Q: What does r2SCAN+rVV10 give for RuTeSe (P213)?
A: The mass density is 8.61 g/cm³, the decomposition energy (negative if stable) is 12 meV atom⁻¹ and the cohesive energy is 4.44 eV atom⁻¹.

Task: estimate the r2SCAN+rVV10 result for ZnInSbTe(20-1) (#9).
Answer: surface formation energy 0.5 J/m²